DFT results

[hybrid DFT (HSE06)] β-silicon nitride, O_{i}, charge +1, spin 1/2, about C1 symmetry, nucleus: N with 1 O at 1.30 Å and 2 Si at 1.80 Å, with the most spin: isotropic ¹⁴N hfcc = 28.5 MHz, axial part b of the ¹⁴N hyperfine interaction (A∥ = a_iso + 2b) = 33.0 MHz, ¹⁴N NQCC = 4.37 MHz, η_EFG = 0.79, net spin within the atom's Voronoi cell = 0.580 electrons, site-projected net spin of s character (PAW sphere) = 0.017 electrons